When N at the Σ5 (310)[001] symmetric tilt grain boundary in bcc W (one solute atom per 0.79 nm²) is calculated with GGA-PBEsol (remark: only its sign in r2SCAN was checked against measurements), the free-surface minus interface segregation energy per solute atom (Rice-Wang, negative = embrittling), with the most stable site on either fracture surface is -1.34 eV.

When a Zn atom (bonded to 4 O; 3.49 Å from the defect) at an O vacancy holding one H (charge -1; as H on metal; the missing O was bonded to 3 In; nearest metals In at 1.7 Å, In at 1.7 Å, In at 2.2 Å, Zn at 3.1 Å and Zn at 3.3 Å) in a-InGaZnO4 at a low density of 4.75 g/cm³ is calculated with r²SCAN (remark: not checked against measurements; a learned potential made the glass; it may ionize in a larger cell; metals trap two of the electrons, and in HSE06 such forms are almost never as stable as charge +1; without the cell's charged background, about 0.2 eV higher per unit of positive charge; with the core hole its sign may differ), the Zn 1s XPS binding energy shift (initial-state approximation) referenced to the mean of all Zn sites in the defect-free film is 0.15 eV and the ΔEB(Zn 1s, initial state) with respect to the same site in the defect-free cell is -0.23 eV.

We ran LAK ΔSCF on r2SCAN geometries on an O atom (neighbours Ga at 1.86 Å (which has 4 O), Zn at 1.93 Å (4 O), Zn at 2.10 Å (4 O), Ga at 2.14 Å (3 O); 2.77 Å from the defect) at an O vacancy holding one H (charge -1; as H on metal; the missing O was bonded to 3 Ga; nearest metals Ga at 1.5 Å, Ga at 1.9 Å, Ga at 2.0 Å, Zn at 2.5 Å and Zn at 3.4 Å) in amorphous gallium-zinc oxide (1:2 Ga:Zn) (remark: not checked against measurements; a learned potential made the glass; it may ionize in a larger cell; metals trap two of the electrons, and in HSE06 such forms are almost never as stable as charge +1; without the cell's charged background, about 0.2 eV higher per unit of positive charge) and found that its O 1s core-level shift (CLS) from the mean O binding energy in the pristine film is -0.42 eV.

When the reaction MoO2(acac)2(g) + 7 CH3OH(g) → Mo(s) + 13/2 CO2(g) + 21/2 CH4(g) (acac: acetylacetonate) is calculated with rev-vdW-DF2 (remark: this method missed its lab check, putting depositions too far uphill), the reaction energy without zero-point or thermal corrections is -5.60 eV, the reaction free energy at 200 °C with each gas at 1 bar is -11.62 eV, the reaction free energy at 300 °C with each gas at 1 bar is -12.71 eV and the reaction free energy at 400 °C with each gas at 1 bar is -13.79 eV.

We ran HSE06 ΔSCF on r2SCAN+rVV10 geometries on a C atom (in C5H5MgO3; bonded to H and 2 C; C-C 1.34 to 1.49 Å) of the adsorbed product of the step O-Mg(C5H5)* + O3 → O-Mg(C5H5O3)* (earlier: MgCp2 binds at O-H and loses Cp as CpH) on α-cristobalite SiO2(101) surface with 4.9 single silanol groups per nm² (areal coverage of 0.61 per square nanometer) (remark: not checked against measurements; the product may have lower forms) and found that its ΔBE(C 1s) vs. C bonded to H, 2 C and Mg in MgCp2(g) is -1.36 eV.

When gaseous FeF(CO) (name: carbonylfluoroiron) is calculated with G0W0@ωB97X-D3(BJ)//ωB97X-D3(BJ) (remark: not checked against measurements), the binding energy of the occupied level numbered 7 from the HOMO, degenerate sets counted once is 13.4 eV, the binding energy of the occupied level numbered 8 from the HOMO, degenerate sets counted once is 16.5 eV, the binding energy of the occupied level numbered 9 from the HOMO, degenerate sets counted once is 16.5 eV, the binding energy of the occupied level numbered 10 from the HOMO, degenerate sets counted once is 19.7 eV, the binding energy of the occupied level numbered 11 from the HOMO, degenerate sets counted once is 33.7 eV and the binding energy of the occupied level numbered 12 from the HOMO, degenerate sets counted once is 35.4 eV.

We ran HSE06 on r2SCAN geometries on an O atom (bonded to 2 Ga; to 2 Ga and 1 Zn without the defect; 1.61 Å from the defect) at interstitial H (charge -1; as a hydroxyl; nearest metals Ga at 2.3 Å, Ga at 2.4 Å, Ga at 2.6 Å, Zn at 2.7 Å and Ga at 3.1 Å) in amorphous gallium-zinc oxide (5:1 Ga:Zn) (remark: such values missed their lab check; a learned potential made the glass; metals trap two of the electrons) and found that its ¹⁷O NMR quadrupolar coupling parameter C_Q is -5.99 MHz.

We ran DD-RSH-CAM on a Ru atom occupying an Al lattice site (Ru_Al) in ordered In0.25Al0.75As (space group No. 215) (alloy with an ordered atomic arrangement) and found that its upper limit of the stable charge-state range is 1 e and its lowest stable net charge is -2 e.

When the S-Nb pair (S_O–Nb_Hf) in baddeleyite-type hafnium dioxide (charge +1, on the O site with 3 Hf at 2.04 to 2.14 Å, atom: Nb with 6 O at 1.93 to 2.25 Å and 1 S at 2.32 Å, part of the defect) is calculated with PBEsol ΔSCF on r2SCAN geometries (remark: such values missed their lab check, which had only other elements), the ΔEB(Nb 3d) relative to Nb_Hf (q = +1) is -0.50 eV.

We ran PBEsol on r2SCAN+rVV10 geometries on a short-circuited TiB2(0001)/Hf0.5Zr0.5O2(001)/TiB2(0001) capacitor with a polar Pca2_1 film and Ti-terminated electrodes (8 cation planes thick, ordered alloy, AlB2-type TiB2 strained to fit the film, abrupt single-domain model, polarization counted from cubic fluorite, polarized from bottom to top, with one O moved from the film's outermost layer into the electrode at the bottom interface, one per 79 Å², neutral cell) (remark: the same calculation in r2SCAN+rVV10 missed its lab check; includes a change in the film far from the defect) and found that its energy to remove that O from the film and insert it into the electrode is 7.19 eV.

When the reaction O-Ti(OMe)3* + H2O → O-Ti(OH)(OMe)2* + MeOH (co-reactant's ligand exchange; following O-H* + Ti(OMe)4 → O-Ti(OMe)3* + MeOH; the grafted Ti is bonded to one O and one OH of the surface) on hydroxylated anatase TiO2(001), with 4.7 terminal OH per nm² (1.28 nm² cell) is calculated with HSE06-D3(BJ)//r2SCAN+rVV10 (remark: not checked against measurements), the adsorption energy before reaction, E(adsorbed) − E(separated) is -0.71 eV, the overall reaction energy, from separated reactants to separated products is 0.53 eV, the reaction energy at the most stable site found, from separated reactants to separated products is 0.14 eV, the reaction energy excluding product desorption (separated reactants to adsorbed products) is 0.08 eV and the desorption energy of the gaseous product is 0.45 eV.

We ran PBEsol ΔSCF on r2SCAN+rVV10 geometries on a C atom (in C9H17N2Zr; bonded to 3 H and N; one of 4 alike) of the adsorbed product of the step N-H* + ZrCp(NMe2)3 → N-Zr(C5H5)(NMe2)2* + HNMe2 on AlN(10-10) with one NH2 on each surface Al atom and one H on each surface N atom (areal coverage of 1.08 per square nanometer) (remark: its lab check passed, but had no case like this; the product may have lower forms) and found that its C 1s BE (vs. E_vac of the adsorbate-free surface, one-point calibration to experiment) is 289.40 eV.

We ran r²SCAN on the Se-Cd pair (Se_P–Cd_In) in InP (indium(III) phosphide) (charge state 0) and found that its avg. Bader charge (3 P sites, 3.2 Å from defect center) is -0.81 e, its avg. Bader charge (3 In sites, 3.4 Å from defect center) is 0.85 e, its avg. Bader charge (5 In sites, 4.4 Å from defect center) is 0.82 e and its avg. Bader charge (3 In sites, 5.2 Å from defect center) is 0.82 e.

We ran RPBE//rev-vdW-DF2 on Al-terminated NiAl(100) with an adsorbed I atom (remark: the same calculation in rev-vdW-DF2 missed its lab check on binding energies) and found that its ΔG_ads (harmonic approximation, 200 °C, 10 Pa) is -1.88 eV, its ΔG_ads (harmonic approximation, 300 °C, 10 Pa) is -1.67 eV and its ΔG_ads (harmonic approximation, 400 °C, 10 Pa) is -1.47 eV.

When a Ca atom occupying a W lattice site (Ca_W) in WN (tungsten mononitride) (space group No. 221) (chemical potentials bounded by the elemental phases or spontaneous vacancy formation, competing compounds not considered) is calculated with r²SCAN (remark: not checked against measurements), the heat of solution of bulk calcium at the W-rich limit is 2.51 eV and the heat of solution of bulk calcium at the N-rich limit is 1.55 eV.

When an In atom (bonded to 6 O; 3.67 Å from the defect) at interstitial H (charge -1; as a hydroxyl; nearest metals Ga at 2.5 Å, Ga at 2.6 Å, In at 2.8 Å, Ga at 2.8 Å and Ga at 3.6 Å) in amorphous phase of In-Ga-Zn-O with 1:4:1 cation stoichiometry is calculated with r²SCAN (remark: not checked against measurements; a learned potential made the glass; metals trap two of the electrons, and in HSE06 such forms are almost never as stable as charge +1; without the cell's charged background, about 0.2 eV higher per unit of positive charge; with the core hole its sign may differ), the In 1s XPS binding energy shift (initial-state approximation) referenced to the mean of all In sites in the defect-free film is -0.10 eV and the ΔEB(In 1s, initial state) with respect to the same site in the defect-free cell is 0.00 eV.

When a Bi atom occupying a N lattice site (Bi_N) in Ta2N (tantalum heminitride) (space group No. 162) (energetically preferred site among the inequivalent ones) is calculated with PBEsol on r2SCAN geometries (remark: not checked against measurements), the solution energy of Bi relative to bulk Bi and N2 is 12.20 eV.

We ran transition-state theory on r2SCAN+rVV10 on a Mg adatom on Cu(111) (remark: this method missed its lab check on barriers; only a scale, as the barrier is under 3 kT) and found that its surface-diffusion hop rate per path, lowest-barrier direction, 25 °C is 8e+11 s⁻¹, its surface-diffusion hop rate per path, lowest-barrier direction, 100 °C is 9.6e+11 s⁻¹, its surface-diffusion hop rate per path, lowest-barrier direction, 250 °C is 1.2e+12 s⁻¹ and its surface-diffusion hop rate per path, lowest-barrier direction, 400 °C is 1.3e+12 s⁻¹.

When a single Au atom adsorbed at an A-type, square-microfaceted step of Re(0001) is calculated with transition-state theory on r2SCAN+rVV10 (remark: this method missed its lab check on barriers), the k_terrace per path for hopping (T = 25 °C) is 4.1e+08 s⁻¹, the k_terrace per path for hopping (T = 100 °C) is 2.1e+09 s⁻¹, the k_terrace per path for hopping (T = 250 °C) is 1.3e+10 s⁻¹ and the k_terrace per path for hopping (T = 400 °C) is 3.7e+10 s⁻¹.

When interfacial Cr in the Mo(110)/Ta-TaN(0001) coincidence interface (Ta-terminated TaN, WC structure type) (solute occupying the most open Mo site, one per 1.05 nm², surface cells matched 15:14, rotated by 0.4°, TaN strained 1.4% and -0.7%) is calculated with r²SCAN (remark: not checked against measurements; an idealized interface, with no sites tried inside the TaN), the segregation energy relative to a substitutional site in bulk Mo (negative = favorable segregation) is 0.03 eV.

We ran r²SCAN on a W atom occupying an In lattice site (W_In) in ordered In0.5Al0.5P (space group No. 115) (remark: this charge state isn't settled) and found that its closest tungsten–phosphorus distance, charge state 0 is 2.38 Å, its W off-site displacement, q = 0 is 0.01 Å, its closest tungsten–phosphorus distance, charge state -1 is 2.36 Å and its W off-site displacement, q = -1 is 0.01 Å.

When nonpolar layered hexagonal ZnO in which the layers are held flat, sodium substitutes for 4.17% of the cations and 2.08% of the oxygen sites are left empty to compensate (zero external stress, random alloy modelled by one Zn46Na2O47 SQS) is calculated with HSE06 on r2SCAN+rVV10 geometries (remark: this method missed its lab check), the calculated energy gap (counting any defect levels) is 2.48 eV.

We ran HSE06 on r2SCAN geometries on an In atom (with a share of the trapped electrons; neighbours O at 2.11, 2.13, 2.16 and 2.40 Å; nearest metal In at 2.86 Å; 1.75 Å from the defect) at an O vacancy with one H 3.2 Å away (charge -1; as H on metal; the missing O was bonded to 4 In; the metals nearest to the vacant site are In at 1.8 Å, In at 1.8 Å, In at 2.4 Å, In at 3.8 Å and In at 3.8 Å) in amorphous indium-gallium oxide (3:1 In:Ga) (remark: such values missed their lab check, which had only other elements; a learned potential made the glass; metals trap two of the electrons, and in HSE06 such forms are almost never as stable as charge +1) and found that its C_Q(¹¹⁵In) is -348 MHz and its EFG asymmetry parameter η is 0.68.

When an O vacancy (charge +2; 0.5 Å into the amorphous HfO2 from the interface; nearest its centre are O at 1.3 Å, Hf at 1.7 Å and O at 1.9 Å) in a stack of HfO2 on Al2O3 (both amorphous) is calculated with PBEsol on HSE06 geometries (remark: atoms' shifts narrowly missed their lab check; one small model of the interface; includes a wider rearrangement of the stack; atoms move off their sites), the defect-induced Hf 4f BE shift in the initial-state approximation (one atom, 3.2 Å from the defect center) is -0.30 eV, the change in O 1s binding energy on introducing the defect (initial-state model, single atom, lower in value of 2 kinds of site 3.6 Å from the defect centre) is 0.29 eV, the defect-induced O 1s core-level binding energy shift (initial-state approximation, single atom at 3.6 Å from the defect centre, higher-valued of 2 groups there) is 0.60 eV, the defect-induced Hf 4f BE shift in the initial-state approximation (one atom, 3.8 Å from the defect center) is 0.53 eV and the defect-induced O 1s BE shift in the initial-state approximation (one atom, 3.9 Å from the defect center) is 0.64 eV.

We ran HSE on the P-F pair (P_C–F_C) in 4H-carborundum (space group No. 186) (4H host, spin-1/2 pair with charge +1 on two quasi-cubic carbon sites, roughly C1 symmetry) and found that its net unpaired spin on all carbon atoms combined is 0.25 electrons, its net unpaired spin on all fluorine atoms combined is 0.06 electrons, its net unpaired spin on all phosphorus atoms combined is 0.02 electrons and its net unpaired spin on all silicon atoms combined is 0.67 electrons.

We ran r2SCAN+rVV10 on rescaled r2SCAN geometries on Ar trapped at a vacancy of Co in CoSi2 (cobalt disilicide) (space group No. 225) (Ar coordinated by 8 Si, vacancy formation energy included, Ar referenced to Ar gas and removed Co to elemental Co) (remark: not checked against measurements) and found that its E_sol (no ZPE) is 7.91 eV and its energy of solution corrected for zero-point vibrations using r2SCAN frequencies is 7.95 eV.

When the band of the antisymmetric Hf-O stretch of OH bonded to Hf (the lower in wavenumber of 2 such; one mode per cell) at the reacting site before the step O-H* + O-Hf(OH)3* → (O)2Hf(OH)2* + H2O (earlier: HfCl4 binds at O-H and loses Cl as HCl, then H2O replaces the grafted group's Cl with OH, releasing HCl (three times)) on hydroxylated α-Al2O3(0001), with 15.3 bridging OH per nm² (1.4 nm² cell) is calculated with r2SCAN+rVV10 (remark: not checked against measurements; less sure, as it couples to atoms that were held), the per-cell infrared absorption intensity for light polarized normal to the surface is 6.4 km/mol.

We ran rev-vdW-DF2 on COOH adsorbed on Ru(10-15) already carrying 5.9 C2H5 adsorbates per square nanometre (cell cross-section 1.35 nm^2) (remark: the layer rearranges into a higher form than its reference, and a lower one may exist; the layer has a lower arrangement that the search missed; the search may have missed a lower arrangement of the layer) and found that its adsorbate net charge from Bader charge analysis is -0.53 e, its ΔWF on adsorption is 0.12 eV and its highest-frequency harmonic mode of the adsorbate is 3490 cm^-1.

We ran rev-vdW-DF2//r2SCAN+rVV10 on the reaction Al* + 3 F* + PEt3(g) → Al vacancy + AlF3(PEt3)(g) at a top Al atom (originally bonded to 6 F) on sixfold-coordinated site on the α-AlF3 (01-12) surface (1.92 nm^2 surface supercell) (remark: not checked against measurements) and found that its net reaction energy per atom removed is 3.21 eV.

When a polar o-phase (Pca21) Hf0.5Zr0.5O2 (111) film with 10 layers of metal ions and vacuum on both sides (polar c axis, layer-by-layer Hf/Zr ordering, coverage of 4 H2O on each face with 1 H⁺ relocated from the positive to the negative face, both per 45 Å²) is calculated with r2SCAN+rVV10 (remark: not checked against measurements), the effective coordination number (ECoN) of cation layer 1 from the positive polar face is 6.9, the effective coordination number (ECoN) of cation layer 2 from the positive polar face is 6.8, the effective coordination number (ECoN) of cation layer 3 from the positive polar face is 6.8, the effective coordination number (ECoN) of cation layer 4 from the positive polar face is 6.8, the effective coordination number (ECoN) of cation layer 5 from the positive polar face is 6.8 and the effective coordination number (ECoN) of cation layer 6 from the positive polar face is 6.8.

When R-3c α-Ga2O3 with 1.56% Ti_Ga (Ti concentration 6.5×10²⁰ cm⁻³) (periodic array of neutral dopants, at the undoped r2SCAN lattice, a competing form, site symmetry 3) is calculated with r²SCAN (remark: not checked against measurements), the ΔE relative to the preferred form with site symmetry 1 is 0.19 eV, the average Ti nearest-neighbor distance is 2.034 Å, the shortest Ti nearest-neighbor distance is 1.978 Å, the maximum nearest-neighbour distance of Ti is 2.089 Å, the Ti off-center displacement is 0.02 Å and the total moment μ_tot per dopant is 0.93 μB.

We ran r2SCAN + harmonic transition-state theory on diffusion of interstitial He in IrAl (space group No. 221) (in a 1 bar helium atmosphere, treated as a dilute solid solution with no compound phases) (remark: not checked against measurements; the real crystal is probably full of vacancies, unlike this ideal one) and found that its log10 permeability in atoms/(m·s) at 100 °C is -76.2, its log10 permeability in atoms/(m·s) at 400 °C is -34.7 and its log10 permeability in atoms/(m·s) at 800 °C is -15.4.